{"formula": "Hf single atom on pristine GaSe monolayer, free-standing", "xc": "rev-vdW-DF2 on r2SCAN+rVV10 geometries", "remark": "not checked against measurements; the highest hop lies on one face, not in the crossing; assumes that the spin changes freely; a lower state that displaces an atom of the sheet isn't counted", "barrier to pass through the sheet from its deepest site [eV]": 2.83}